Formula; Symmetry; System; Functional; Remark; Result
Ru2SrGe2(010); No. 70; d_slab = 7.8 Å; r2SCAN+SOC; -; work function Φ 4.11 eV
GaAg2GeTe4; No. 82; neutral vacant Ga site, supercell of 32 atoms; HSE06; -; average DOS within approximately ±0.4 eV of the Fermi level 0.258 states/eV per atom
ordered In0.125Ga0.5Al0.375P; No. 6; -; WC; -; "computed largest energy gap near the Fermi level 1.470 eV; computed HOMO-LUMO gap 1.470 eV"
PbTi2Ba3O9; No. 38; neutral interstitial O, 30-atom supercell, referenced to the pure elements; r2SCAN; -; ΔEf 2.98 eV
Ni3PdFe5Mn; No. 99; -; r2SCAN; -; "unit-cell edge length a 2.602 Å; cell length c 17.91 Å"
quadruple perovskite Al4Mn3YO12; -; Pb dopant on a Mn site, 1-in-6 replacement; mBJ; "not the ground state; doubtful: the moment doesn't fit the electron count, so bands are partly filled on this k-mesh"; "net spin magnetisation per cell 20.02 Bohr magnetons; highest spin magnetic moment among all atomic sites 3.640 Bohr magnetons"
InFrO2(110); No. 122; d_slab = 15.7 Å; PET-MAD-S 1.6 (machine-learned potential); -; surface energy per unit area 0.75 J m-2
Zn2HgCd3S6; No. 156; Ga dopant on a Cd site (site 1 of 3), 1-in-12 replacement; PET-OMAD-S (machine-learned potential); -; energy of substitution 0.02 eV